DFT results

monoclinic hafnia in P2_1/c, No. 14, tungsten substitutional on hafnium, net spin moment: 2 μB for charge -2, 1 μB for charge -3, metastable defect configuration for charge -3
functional: HISS
remark: one charge is never the lowest (negative U); the same atoms are lower as another defect; from an extrapolated curve; such barriers missed their lab check, and real ones can be far lower
Marcus capture barrier (electron capture at charge -2): 0.26 eV

diamond cubic silicon in Fd-3m, No. 227, substitutional rhodium atom, net spin moment: 0 μB for charge +1, 1 μB for charge 0
functional: HISS
remark: such barriers missed their lab check, and real ones can be far lower
Marcus capture barrier (electron capture at charge +1): 0.37 eV
classical capture barrier from the configuration-coordinate curves (hole capture at charge 0): 0.47 eV
Marcus capture barrier (hole capture at charge 0): 0.32 eV

beta-Si3N4 in P63/m, interstitial H, net spin 1 μB at charge 0 and 0 μB at charge -1, in a metastable form at charge 0
functional: DFT-r2SCAN
remark: one charge is never the lowest (negative U); from an extrapolated curve; such barriers missed their lab check, and real ones can be far lower
Marcus capture barrier (electron capture at charge 0): 0.77 eV
classical capture barrier from the configuration-coordinate curves (hole capture at charge -1): 0.00 eV
Marcus capture barrier (hole capture at charge -1): 0.00 eV

4H-silicon carbide, cadmium substitutional on silicon, at a hexagonal (h) Si lattice site, total spin moment 2 μB in the 0 charge state and 1 μB in the -1 charge state
functional: DFT-HSE06
remark: the carrier changes its orbital on the way; such barriers missed their lab check, and real ones can be far lower
Marcus capture barrier (hole capture at charge -1): 0.33 eV

alpha-quartz silica in P3_221, No. 154, lead substitutional on silicon, net spin moment: 1 μB for charge -1, 0 μB for charge -2
functional: DFT-r2SCAN
remark: other motions may carry the capture; one vibration describes it poorly; such barriers missed their lab check, and real ones can be far lower
Marcus capture barrier (electron capture at charge -1): 0.09 eV

wurtzite gallium nitride in P6_3mc, No. 186, manganese substitutional on gallium adjacent to a gallium-site vacancy, net spin moment: 1 μB for charge +2, 2 μB for charge +1
functional: DFT-r2SCAN
remark: the spin is unsure; may be a broken-symmetry spin state; other motions may carry the capture; such barriers missed their lab check, and real ones can be far lower
Marcus capture barrier (electron capture at charge +2): 2.03 eV